crystal	symmetry	system	theory	N(E) within ~0.4 eV of E_F [states/eV per atom]
WMoB4	P-3m1	-	DFT (PBE)	0.282
La3Al11	C2/m	Sn(Al) center (12-fold site), sublattice concentration 1/22	r2SCAN meta-GGA	0.369